First-principles data

compound; space group; theory; formation energy [eV per atom]
YBiTe3; Fddd; HSE06; -0.94